First-principles data

α-quartz GeO2 (P3121), vacancy of O next to a vacancy of O, charge +1, spin 1/2, about C1 symmetry, nucleus: Ge with 3 O at 1.76 to 1.77 Å and 1 Ge at 2.56 Å, 2.56 Å from the atom with the most spin
functional: PBEsol on HSE06 geometries
remark: this charge is never the stable one; the isotropic part lacks core polarization
isotropic ⁷³Ge hyperfine constant: -254 MHz
b(⁷³Ge) (hyperfine tensor with A∥ = a + 2b): -7.34 MHz

zinc-blende SiGe (F-43m), interstitial B, an ordered alloy, charge 0, spin 1/2, about Cs symmetry, nucleus: Ge with 1 B at 1.98 Å and 2 Si at 2.32 Å, with the most spin
functional: r²SCAN on HSE06 geometries
remark: this charge is never the stable one; the isotropic part lacks core polarization
isotropic ⁷³Ge hyperfine constant: -66.4 MHz
b(⁷³Ge) (hyperfine tensor with A∥ = a + 2b): -21.9 MHz